Calculated properties

## LaLuY₂O₆ (space group Pm)
r2SCAN results
E_f: -3.81 eV/atom

## SnGe₃Si₂N₈ (space group Pm), +2.4% strain along the [100] axis, no transverse cell relaxation
MACE-MPA-0 (machine-learned potential) results
elastic strain energy: 5.147 meV atom⁻¹
σ (uniaxial, tension positive): 5.366 GPa